Computed values

Within DFT (r2SCAN), P at the S position in Y6CuSe3S2 [No. 12] (1 in every 8 substituted) is found to have an electronic DOS in a window of about ±0.4 eV centered on the Fermi energy of 0.390 states/eV per atom.
Within DFT (LDA), Ge3Si5C6 [No. 8] is found to have an electronic DOS in a window of about ±0.4 eV centered on the Fermi energy of 0.115 states/eV per atom.